Compound; Space group; Functional; Result
PdNi5; P-3m1; DFT-PBEsol; "density of electronic states g(E) within roughly 0.2 eV on either side of the Fermi level 1.656 states/eV per atom; spin polarization near the Fermi level -77.81 %; highest spin magnetic moment among all atomic sites 0.706 μ_B"
BaSr3Sn2O8; Amm2; hybrid DFT (HSE06); mean interatomic distance between strontium and its 9 nearest neighbouring atoms 2.781 Å